When an N vacancy near the interface of Si₃N₄ on the polar faces of Al₀.₂₅Ga₀.₇₅N (d = 3.9 Å from interface 1 on the Al₀.₂₅Ga₀.₇₅N side, metal-polar Al₀.₂₅Ga₀.₇₅N (0001) contacting Si₃N₄, 4×Ga coordination) is calculated with HSE (remark: one site in one model; this method missed its lab check), the spacing of the (q/q−1) and (q+1/q) charge transition levels, U_eff = ε(q/q−1) − ε(q+1/q), at q = +2 is -0.10 eV, the spacing of the (q/q−1) and (q+1/q) charge transition levels, U_eff = ε(q/q−1) − ε(q+1/q), at q = +1 is 2.43 eV and the spacing of the (q/q−1) and (q+1/q) charge transition levels, U_eff = ε(q/q−1) − ε(q+1/q), at q = 0 is 0.26 eV.

We ran r²SCAN on an As vacancy near the interface of pseudomorphic In0.5Ga0.5P on GaAs(001) (4.9 Å into the GaAs from interface 1, at a site bonded to 4 Ga) (remark: one site in one model; the same calculation in HSE06 missed its lab check) and found that its spacing of the (q/q−1) and (q+1/q) charge transition levels, U_eff = ε(q/q−1) − ε(q+1/q), at q = +2 is -0.26 eV, its spacing of the (q/q−1) and (q+1/q) charge transition levels, U_eff = ε(q/q−1) − ε(q+1/q), at q = +1 is 0.91 eV and its spacing of the (q/q−1) and (q+1/q) charge transition levels, U_eff = ε(q/q−1) − ε(q+1/q), at q = 0 is -0.03 eV.

When H interstitial defect in the vicinity of the nitrided SiO₂/4H-SiC{0001} polar-face interface (depth 0.3 Å in a-SiO₂ from interface 2, C-face 4H-SiC(000-1)/nitrided SiO₂, binds to 1 N in charge state +1 and to 1 C in charge state -1) is calculated with r²SCAN (remark: one site in one model; includes a wider rearrangement of the stack; its rebonding leaves an atom further out short of a bond; the same calculation in HSE06 missed its lab check), the spacing of the (q/q−1) and (q+1/q) charge transition levels, U_eff = ε(q/q−1) − ε(q+1/q), at q = 0 is 0.24 eV.

We ran HSE on N on O's site near the interface of SiO2 on the polar faces of GaN (6.0 Å into the amorphous SiO2 from interface 2, the N face, (000-1), of GaN against SiO2, at a site bonded to 2 Si) (remark: one site in one model; a lower electronic state wasn't relaxed; includes a wider rearrangement of the stack; not converged with the cell's size; this method missed its lab check) and found that its spacing of the (q/q−1) and (q+1/q) charge transition levels, U_eff = ε(q/q−1) − ε(q+1/q), at q = +2 is 1.40 eV.

When an O interstitial defect near the Al₂O₃–GaN(0001) interface (5.4 Å into the GaN from interface 2, the N face, (000-1), of GaN against Al2O3, bonded to 4 Ga at charge +2, bonded to 2 Ga + 1 N at charge 0) is calculated with HISS (remark: one site in one model; includes a wider rearrangement of the stack; the defect moves or rebonds away from this site; the same calculation in HSE06 missed its lab check), the spacing of the (q/q−1) and (q+1/q) charge transition levels, U_eff = ε(q/q−1) − ε(q+1/q), at q = +1 is 0.36 eV.

We ran r²SCAN on interstitial O atom in the vicinity of the a-SiO₂/a-InGaZnO₄ interface (3.7 Å from interface 1 in a-InGaZnO₄, bonded to 1 O for q = +2 and to 2 Ga + 1 In for q = -2) (remark: one site in one model; includes a wider rearrangement of the stack; the defect moves or rebonds away from this site; its depth differs with its charge; the same calculation in HSE06 missed its lab check) and found that its spacing of the (q/q−1) and (q+1/q) charge transition levels, U_eff = ε(q/q−1) − ε(q+1/q), at q = 0 is 0.93 eV.

When interstitial O atom in the vicinity of the a-Al₂O₃/a-InGaZnO₄ interface (6.0 Å into a-InGaZnO₄ from interface 2, q = +2: 2 O neighbours, q = -2: 1 Ga + 3 In + 1 Zn neighbours) is calculated with HSE (remark: one site in one model; the defect moves or rebonds away from this site; not converged with the cell's size; this method missed its lab check), the spacing of the (q/q−1) and (q+1/q) charge transition levels, U_eff = ε(q/q−1) − ε(q+1/q), at q = 0 is 1.24 eV.

When Si on Hf's site near the interface of orthorhombic Hf0.5Zr0.5O2(100) on amorphous SiO2 (4.5 Å into the orthorhombic Hf0.5Zr0.5O2 from interface 1, at a site bonded to 7 O) is calculated with HISS (remark: one site in one model; the same calculation in HSE06 missed its lab check), the spacing of the (q/q−1) and (q+1/q) charge transition levels, U_eff = ε(q/q−1) − ε(q+1/q), at q = -1 is -0.16 eV.

When oxygen interstitial near the interface between monoclinic HfO₂(001) and amorphous SiO₂ (host a-SiO₂, depth from interface 2: 5.4 Å, bonded neighbors: 2 Si at q = 0, 2 Si at q = -2) is calculated with HISS (remark: one site in one model; the defect moves or rebonds away from this site; not converged with the cell's size; the same calculation in HSE06 missed its lab check), the spacing of the (q/q−1) and (q+1/q) charge transition levels, U_eff = ε(q/q−1) − ε(q+1/q), at q = -1 is -1.35 eV.

When an As vacancy near the interface of Al2O3 on As-terminated GaAs(001) (6.5 Å into the GaAs from interface 1, the upper As-terminated (001) face of GaAs against Al2O3, at a site bonded to 4 Ga) is calculated with r²SCAN (remark: one site in one model; the defect moves or rebonds away from this site; not converged with the cell's size; the same calculation in HSE06 missed its lab check), the spacing of the (q/q−1) and (q+1/q) charge transition levels, U_eff = ε(q/q−1) − ε(q+1/q), at q = -1 is 0.25 eV and the spacing of the (q/q−1) and (q+1/q) charge transition levels, U_eff = ε(q/q−1) − ε(q+1/q), at q = -2 is -0.30 eV.

We ran r²SCAN on substitutional Ga on an Hf site near the amorphous HfO₂/amorphous InGaZnO₄ interface (site in the amorphous HfO₂ film, 5.9 Å off interface 2, CN = 7 (O)) (remark: one site in one model; involves a charge at which the stack's own anions bond to each other; the same calculation in HSE06 missed its lab check) and found that its spacing of the (q/q−1) and (q+1/q) charge transition levels, U_eff = ε(q/q−1) − ε(q+1/q), at q = 0 is -0.56 eV.

We ran r²SCAN on interstitial O near the interface of amorphous ZrO2 on amorphous Al2O3 (1.2 Å into the amorphous Al2O3 from interface 2, bonded to 1 Al + 1 O + 1 Zr at charge 0, bonded to 2 Al + 1 Zr at charge -2) (remark: one site in one model; the defect moves or rebonds away from this site; not converged with the cell's size; its depth differs with its charge; the same calculation in HSE06 missed its lab check) and found that its spacing of the (q/q−1) and (q+1/q) charge transition levels, U_eff = ε(q/q−1) − ε(q+1/q), at q = -1 is -0.57 eV.

We ran HSE on V_O near the a-Al₂O₃/β-Ga₂O₃(-201) interface (6.0 Å into the β-Ga₂O₃ layer from interface 1, site with 4 gallium neighbours) (remark: one site in one model; this method missed its lab check) and found that its spacing of the (q/q−1) and (q+1/q) charge transition levels, U_eff = ε(q/q−1) − ε(q+1/q), at q = +1 is -0.75 eV.

When interstitial B near the Si₄O₅N₂/Si(001) interface (0.5 Å into the amorphous Si4O5N2 from interface 2, bonded to 1 O + 2 Si at charge +1, bonded to 1 N + 1 O + 1 Si at charge -1) is calculated with r²SCAN (remark: one site in one model; includes a wider rearrangement of the stack; its depth differs with its charge; the same calculation in HSE06 missed its lab check), the spacing of the (q/q−1) and (q+1/q) charge transition levels, U_eff = ε(q/q−1) − ε(q+1/q), at q = 0 is -0.27 eV.

We ran TASK on substitutional N on an O site near the amorphous HfO₂/amorphous InGa₃Zn₂O₈ interface (a-InGa₃Zn₂O₈ side, 0.6 Å from interface 1, local coordination 1 Ga + 1 Hf + 1 Zn) (remark: one site in one model; includes a wider rearrangement of the stack; not converged with the cell's size; the same calculation in HSE06 missed its lab check) and found that its spacing of the (q/q−1) and (q+1/q) charge transition levels, U_eff = ε(q/q−1) − ε(q+1/q), at q = +3 is 0.37 eV, its spacing of the (q/q−1) and (q+1/q) charge transition levels, U_eff = ε(q/q−1) − ε(q+1/q), at q = +2 is 0.29 eV, its spacing of the (q/q−1) and (q+1/q) charge transition levels, U_eff = ε(q/q−1) − ε(q+1/q), at q = +1 is 0.00 eV and its spacing of the (q/q−1) and (q+1/q) charge transition levels, U_eff = ε(q/q−1) − ε(q+1/q), at q = 0 is -0.36 eV.

We ran TASK on a Si vacancy near the interface of Al2O3 on 4H-SiC(0001) (0.8 Å into the 4H-SiC from interface 1, the Si face, (0001), of 4H-SiC against Al2O3, at a site bonded to 3 C + 1 O) (remark: one site in one model; the defect moves or rebonds away from this site; a broken-symmetry spin state; the same calculation in HSE06 missed its lab check) and found that its spacing of the (q/q−1) and (q+1/q) charge transition levels, U_eff = ε(q/q−1) − ε(q+1/q), at q = +1 is 0.17 eV.